| Compound | Symmetry | Method | Result |
|---|---|---|---|
| tetragonal CuORb | #139 | hybrid DFT (HSE06) | calculated band gap 2.75 eV |
| WNi2Ir | Pmn21 | DFT (r2SCAN) | shear modulus 115 GPa; Young's modulus 306 GPa |
| triclinic ClN9O31Zn5 | #1 | r2SCAN+rVV10 | density 3.21 g/cm³; cohesive energy 3.64 eV/atom |
| Rb2SiBrF5 | I4mm | r2SCAN+rVV10 | calculated least direct gap 5.45 eV |